DFT results

1. LiNbO3-type ZnSnO3 in R3c: the Wannier-Mott model (on r²SCAN's masses and permittivity) binding energy of the exciton by the Wannier-Mott model 0.151 eV, radius of the exciton by the Wannier-Mott model 11.1 Å
2. WC-type NV: r2SCAN phonon-limited resistivity at 300 K along the best direction in r2SCAN, with any correction for spin-orbit coupling 19.39 μΩ cm
3. Hg3Br2 in Fdd2: HSE06+D3 highest vibration at Γ, without the longitudinal shift, in HSE06 205 cm⁻¹, scattering efficiency of the strongest Raman line above 50 cm⁻¹ in HSE06 7533.1 10⁻⁹ per cm and steradian, share of the strongest Raman line in the spectrum's area, in HSE06 58 %, scattering efficiency of all the Raman lines above 50 cm⁻¹, longitudinal ones aside, in HSE06 13088.3 10⁻⁹ per cm and steradian, frequency of the strongest Raman line in HSE06 97 cm⁻¹
4. Cs4ZnP2 in R-3m: r²SCAN+U share of the heat-carrying phonons' scattering that is by four-phonon collisions at 300 K by the Boltzmann equation in r2SCAN+U 15.0 %
5. GeNi2Sc in P6_3/mmc, (10-12) surface plane, spin polarization neglected: r2SCAN surface energy 1.73 J/m²
6. C3Cr2Ti2 in C2/m: r2SCAN largest atomic moment 1.11 μB, magnetisation 0.00 T, size of the spin polarisation at Fermi level 0.00 %, lead of parallel spins over the best other order -30 meV per magnetic atom
7. In5La3O12 in Ia-3d: r²SCAN+rVV10 volume 14.8 Å³ per atom
8. 1T-NbTe2 in P-3m1: r²SCAN+rVV10 ratio of the second-greatest to the greatest of the three principal plasma energies 1, share of sunlight that a flat surface absorbs 56 %, transmittance of daylight through a film 10 nm thick 49 %, plasmonic quality −ε1/ε2 at 633 nm 0.00, reflectance at 633 nm 40 %, contrast of the reflectance between polarisations at 633 nm 13 points
9. C2TaZr in P4/mmm: r2SCAN logarithmic mean energy of the phonons that couple in r2SCAN 24.8 meV, London penetration depth without defects in r2SCAN 40 nm, coherence length without defects in r2SCAN 113 nm, spread of the superconducting gap over the Fermi surface in r2SCAN 72 %, product of λ and the phonons' mean square energy in r2SCAN 1189 meV²
10. CaYZn10 in Pmmm, (001) surface plane: r2SCAN surface energy 1.11 J/m²
11. AsS2Sb2 in C2/m: r²SCAN+D4 formation energy -0.22 eV per atom
12. Ba2HN in R-3m: r²SCANh electronic permittivity 5.51, lowest optical vibration at Γ 62 cm⁻¹, highest vibration at Γ, with the longitudinal shift 814 cm⁻¹
13. RbMoSbO6 in Ima2: strained cells' levels (r²SCAN, without spin-orbit coupling) electrons' deformation potential 2.0 eV
14. Ga2Se5 in C2/m: r²SCAN+D4 shear modulus 15 GPa, Young's modulus 36 GPa
15. Hf3ZrO in Cm: r2SCAN shear modulus 63 GPa, Young's modulus 164 GPa
16. Ba3La4O9 in R3: HSE06 net magnetic moment 0.00 μB per atom
17. K2P2S6 in Immm: r²SCAN+rVV10 formation energy -0.80 eV per atom
18. NbW4 in C2/m, (20-1) surface plane: r2SCAN surface energy 3.58 J/m²
19. AlCdSbTe in Pmm2: r2SCAN net magnetic moment 0.00 μB per atom
20. Ni2PdSi4 in R-3m: anisotropic Eliashberg theory in r²SCAN superconducting temperature by anisotropic Eliashberg theory in r2SCAN, with any correction for spin-orbit coupling 0.6 K
21. GaPtSm in Pnma: anisotropic Eliashberg theory in r²SCAN superconducting temperature by anisotropic Eliashberg theory in r2SCAN 1.4 K
22. AgAuO2 in P2_1/c: r2SCAN formation energy -0.22 eV per atom
23. Cs2O13V5 in I4mm: r2SCAN volume 17.9 Å³ per atom
24. Nb2SeTe2 in C2/m: r²SCAN+rVV10 shear modulus 45 GPa, Young's modulus 111 GPa
25. CuHg2InS4 in Pmn2_1: r2SCAN free path beyond which half of the heat is carried at 300 K by the Boltzmann equation in r2SCAN 14.0 nm, share of the heat-carrying phonons' scattering that is by four-phonon collisions at 300 K by the Boltzmann equation in r2SCAN 31.9 %
26. Al4As4CdSe in Imm2, (100) surface plane: r2SCAN surface energy 0.75 J/m²
27. K2CuP in Cmcm: r²SCAN+rVV10 formation energy -0.43 eV per atom
28. pseudobrookite MgO5Ti2, temperature: 300, mass of: Ti, mass: 178.5: Boltzmann equation in the hybrid HSE06, with Ti's mass set to 178.5 share of the lattice thermal conductivity that is tunnelling between modes at 300 K by the Boltzmann equation in HSE06, with one element's mass changed 5.40 %, share of the heat-carrying phonons' scattering that is by four-phonon collisions at 300 K by the Boltzmann equation in HSE06, with one element's mass changed 7.5 %, free path beyond which half of the heat is carried at 300 K by the Boltzmann equation in HSE06, with one element's mass changed 101.1 nm, lattice thermal conductivity along a at 300 K by the Boltzmann equation in HSE06, with one element's mass changed 10.21 W/(m K), lattice thermal conductivity along b at 300 K by the Boltzmann equation in HSE06, with one element's mass changed 6.74 W/(m K), lattice thermal conductivity along c at 300 K by the Boltzmann equation in HSE06, with one element's mass changed 8.39 W/(m K)
29. LaNaO7Ta2 in I-4m2: r2SCAN density 6.54 g/cm³, energy above competing phases 58 meV/atom, cohesive energy 6.89 eV/atom
30. Y4BiS2 in Cmcm: r2SCAN density 5.91 g/cm³, energy above competing phases 3 meV/atom, cohesive energy 5.15 eV/atom, states at Fermi level 0.31 per eV per atom
31. antifluorite Ag2Te: r²SCAN+rVV10 formation energy -0.02 eV per atom [experiment: Ag2Te (P21/c): formation enthalpy = -36 kJ/mol (298.15 K)]
32. ordered MgTe0.5Se0.5 in P-4m2: HSE06 calculated least direct gap 2.82 eV